DFT results

r²SCAN predicts that an O atom (bonded to 2 In and 1 Ga; 3.47 Å from the defect) at an O vacancy holding one H (charge +1; as H on metal; the missing O was bonded to 3 In; nearest metals In at 2.1 Å, In at 2.2 Å, In at 2.4 Å, In at 3.1 Å and In at 3.2 Å) in a-In–Ga–Zn–O with cation ratio In:Ga:Zn = 4:2:3 (remark: such values missed their lab check; a learned potential made the glass) has a quadrupole coupling C_Q of ¹⁷O of 4.95 MHz and a field-gradient asymmetry η of 0.38.
HSE06 on r²SCAN geometries predicts that an O atom (bonded to 2 In and 1 Zn; 3.66 Å from the defect) at an O vacancy (charge +2; the missing O was bonded to 1 Ga and 3 Zn; nearest metals Ga at 2.3 Å, Zn at 2.6 Å, Zn at 3.1 Å, Zn at 3.5 Å and Ga at 3.6 Å) in amorphous InGaZnO4 of low density (5.53 g/cm³) (remark: such values missed their lab check; a learned potential made the glass) has a quadrupole coupling C_Q of ¹⁷O of 3.11 MHz.
LAK on r²SCAN geometries gives an O atom (bonded to 2 Ga and 1 Zn; 2.84 Å from the defect) at interstitial H (charge +1; as a hydroxyl; nearest metals Zn at 2.2 Å, Zn at 2.4 Å, Ga at 2.4 Å, Zn at 2.5 Å and Zn at 2.5 Å) in a-In–Ga–Zn–O with cation ratio In:Ga:Zn = 1:3:2 (remark: such values missed their lab check; a learned potential made the glass) a quadrupole coupling C_Q of ¹⁷O of 4.18 MHz.
LAK on r²SCAN geometries gives an O atom (bonded to 3 Ga; 3.98 Å from the defect) at an O vacancy holding two H (charge +2; as one H on metal and a hydroxyl; the missing O was bonded to 1 Ga and 3 Zn; nearest metals Zn at 1.8 Å, Zn at 1.9 Å, Zn at 2.1 Å, Ga at 2.4 Å and In at 3.4 Å) in a-In–Ga–Zn–O with cation ratio In:Ga:Zn = 1:2:1 (remark: such values missed their lab check; a learned potential made the glass) a quadrupole coupling C_Q of ¹⁷O of 5.30 MHz.
LAK on r²SCAN geometries gives an O atom (bonded to 2 In, 1 Ga and 1 Zn at 1.98 to 2.28 Å) in a-In–Ga–Zn–O with cation ratio In:Ga:Zn = 2:1:2 (defect-free, quenched sample 4) (remark: such values missed their lab check; a learned potential made the glass) a quadrupole coupling C_Q of ¹⁷O of 3.19 MHz.
LAK on r²SCAN geometries gives an O atom (bonded to 1 In and 2 Ga; 3.44 Å from the defect) at an O vacancy holding one H (charge -1; as H on metal; the missing O was bonded to 1 In and 2 Ga; nearest metals Ga at 1.7 Å, Ga at 1.9 Å, In at 2.0 Å, In at 3.2 Å and Ga at 3.2 Å) in amorphous indium-gallium oxide (3:1 In:Ga) (remark: such values missed their lab check; a learned potential made the glass; it may ionize in a larger cell; metals trap two of the electrons, and in HSE06 such forms are almost never as stable as charge +1) a quadrupole coupling C_Q of ¹⁷O of 5.67 MHz.
r²SCAN gives an O atom (bonded to 3 Ga; 3.50 Å from the defect) at interstitial H (charge +1; as a hydroxyl; nearest metals Zn at 2.4 Å, Ga at 2.6 Å, Ga at 2.6 Å, Zn at 2.8 Å and Zn at 2.8 Å) in amorphous gallium-zinc oxide (5:1 Ga:Zn) (remark: such values missed their lab check; a learned potential made the glass) a quadrupole coupling C_Q of ¹⁷O of 4.79 MHz and a field-gradient asymmetry η of 0.73.
HSE06 on r²SCAN geometries gives an O atom (bonded to 3 Ga; 2.81 Å from the defect) (the lower in coupling of 2 such) at interstitial H (charge -1; as H on metal; nearest metals Ga at 1.6 Å, Ga at 2.2 Å, Ga at 2.5 Å, Ga at 2.6 Å and Ga at 3.2 Å) in amorphous Ga<sub>2</sub>O<sub>3</sub> (remark: such values missed their lab check; a learned potential made the glass; usually not the lowest form at this charge; includes a lasting rearrangement of the glass) a quadrupole coupling C_Q of ¹⁷O of 5.70 MHz.